According to hybrid DFT (HSE06), the (010) surface of orthorhombic TeSO4 in No. 46 (film thickness 12.3 Å) has an IP of 7.99 eV.
According to DFT (PBEsol), an atomically thin sheet of Sb2SSeTe (remark: doubtful) has an IP of 5.45 eV.